O6Ru2Ti in P21/c was studied in DFT-r2SCAN, where its stabilisation energy of non-collinear magnetic order with respect to the lowest-energy collinear order equals 0.0 meV per magnetic atom, its energy lowering due to spin noncollinearity with the structure frozen equals 0.0 meV per magnetic atom, its energy lowering from the most stable planar or collinear to a non-coplanar spin structure equals 0.0 meV per magnetic atom, its energy gain of the lowest magnetic state found (collinear or noncollinear) over the trial's own order equals 4.8 meV per magnetic atom, its m_net per magnetic atom (spins free to rotate) equals 0.00 μB and its magnetization allowing for noncollinear spins equals 0.00 T.